## trigonal Cs2ZrCl6 (P-3m1)
WC results
remark: doubtful: it includes the strain energy of another functional's geometry
formation energy: -2.07 eV/atom
measured: Cs2ZrCl6 (Fm-3m): formation enthalpy -1992 kJ/mol, or -2.294 eV/atom (298 K)

## monoclinic ordered BeSnP1.5Sb0.5 (C2)
r2SCAN results
atomic volume: 21.7 A^3/atom

## orthorhombic BaMg2O3 (Immm), (100)-plane biaxial strain: -0.8%
r2SCAN results
atomic volume: 13.1 A^3/atom

## Cu2MgGeS2Te2 (Fmm2)
PBEsol results
computed minimum direct energy gap: 0.235 eV